Computed values

Task: estimate the DFT-HSE06 result for Nb3AlC in Pm-3m (remark: without LO-TO splitting).
Answer: top zone-centre optical mode 699 cm^-1

Q: What does PBE0 give for Sr3P2 in C2/m?
A: The computed E_g is 2.82 eV.

Q: What does DFT-HSE06 give for ScPtCuZn in F-43m (remark: without LO-TO splitting)?
A: The top zone-centre optical mode is 251 cm^-1.

Task: estimate the DFT-PBEsol result for ScPdPtZn in F-43m.
Answer: volume 15.5 Å³ per atom